When the (100) In1 P1 surface (P4_2/mnm) (film thickness 17.9 Å) is calculated with HSE12s (remark: doubtful: it includes the strain energy of another functional's geometry), the surface energy is 0.46 J/m². Experiment gives In1 P1 (F-43m) a surface energy of 0.86 J/m² ((110) face, fracture surface energy).

We ran r2SCAN+SOC on a neutral Ba interstitial in BaPdP (P-6m2) (24-atom cell, from the pure elements) (remark: doubtful: it includes the strain energy of another functional's geometry) and found that its formation energy is 2.49 eV.

When the (101) In2 Ir1 surface (I4/mcm) (film thickness 10.7 Å) is calculated with HSE06 hybrid DFT (remark: doubtful: it includes the strain energy of another functional's geometry), the surface energy is 0.84 J/m².

We ran r2SCAN+rVV10 on Ca1 O5 V2 (Pmmn) (remark: not the ground state) and found that its largest spin moment on one atom is 0.778 μB.

We ran r2SCAN meta-GGA on the As_{In}^0 defect (site 2 of 3) in ordered In0.375Al0.625P0.125As0.875 (Pm) (32-site supercell) and found that its mean outward shift of the defect site's first shell of neighbours is 0.003 Å and its largest shift of a host atom is 0.026 Å.

When the Pb_{Sc} defect in CrB-type ScSi (substituted fraction x = 1/14) is calculated with r2SCAN+SOC, the density of states within about 0.4 eV of the Fermi level is 0.493 states/eV per atom.

We ran r2SCAN meta-GGA on the V_{Sc}^0 defect in Sc4 Sn3 (I-43d) (28-site supercell) (remark: doubtful: the average over energy may be far from the value at the Fermi level itself, and can even change the other way) and found that its density of states within about 0.4 eV of the Fermi level is 0.511 states/eV per atom.

We ran DFT (PBEsol) on the (11-20) As1 Ba1 Tl1 surface (P3m1) (film thickness 6.9 Å) and found that its electron affinity is 2.70 eV.